| Formula | Space group | System | Theory | Result |
|---|---|---|---|---|
| ordered In<sub>0.5</sub>Al<sub>0.5</sub>N | Pmc2<sub>1</sub> | +0.8% biaxial strain in the (001) plane | DFT (PBE) | lowest zone-center optical phonon frequency (negative if imaginary) 94.38 1/cm |
| Ni1 Se1 | P4<sub>2</sub>/mmc | +3% uniaxial strain along [001] | r2SCAN meta-GGA | lowest zone-center optical phonon frequency (negative if imaginary) 131.0 1/cm |
| B1 Mg1 Na1 O3 | C2/c | +0.5% uniaxial strain along [100] | DFT (PBE) | lowest zone-center optical phonon frequency (negative if imaginary) 48.30 1/cm; one-third of the trace of the high-frequency dielectric tensor 2.704; static refractive index n(0) averaged over directions 1.644 |
| Li3AuH4O4 | Cm | - | SevenNet-l3i5 (machine-learned potential) | lowest zone-center optical phonon frequency (negative if imaginary) 68.01 1/cm |
| MoSSe | P-3m1 | - | PBE+D3(BJ) | lowest zone-center optical phonon frequency (negative if imaginary) 32.33 1/cm |
| Zn2InAl3O8 | R-3m | - | SevenNet-0 (machine-learned potential) | lowest zone-center optical phonon frequency (negative if imaginary) 123.6 1/cm |
| hexagonal-diamond Ge | - | - | GFN1-xTB (tight binding) | lowest zone-center optical phonon frequency (negative if imaginary) 48.69 1/cm |
| SrNaIn2 | Fm-3m | -2.4% uniaxial strain along [110] | r2SCAN meta-GGA | lowest zone-center optical phonon frequency (negative if imaginary) 52.76 1/cm |
| B2 N1 P1 | P-6m2 | - | vdW-DF2 | lowest zone-center optical phonon frequency (negative if imaginary) -237.1 1/cm |
| InGaSe2 | P-6m2 | - | PET-OMat-S+D3(BJ) (machine-learned potential) | lowest zone-center optical phonon frequency (negative if imaginary) 19.07 1/cm |
| Ag1 Na1 Se1 | P4/nmm | -0.75% biaxial strain in the (001) plane | DFT-LDA | lowest zone-center optical phonon frequency (negative if imaginary) 52.56 1/cm |
| Hf1 O6 Pb2 Sn1 | I4mm | - | DFT (PBEsol) | lowest zone-center optical phonon frequency (negative if imaginary) -84.08 1/cm; one-third of the trace of the high-frequency dielectric tensor 5.980; static refractive index n(0) averaged over directions 2.445; signed birefringence (n<sub>ε</sub> − n<sub>ω</sub>) -0.069 |
| La1 Sc1 | P4/mmm | +1% biaxial strain in the (001) plane | PET-OMat-S (machine-learned potential) | lowest zone-center optical phonon frequency (negative if imaginary) 150.3 1/cm |
| Hg1 Se1 Te2 Zn2 | I-4m2 | - | r2SCAN meta-GGA | lowest zone-center optical phonon frequency (negative if imaginary) 28.12 1/cm |
| CdZnAl4O8 | F-43m | - | SevenNet-l3i5 (machine-learned potential) | lowest zone-center optical phonon frequency (negative if imaginary) 151.4 1/cm |
| Ga4 S1 Se2 Te1 | P3m1 | - | SevenNet-l3i5+D3(BJ) (machine-learned potential) | lowest zone-center optical phonon frequency (negative if imaginary) 15.33 1/cm |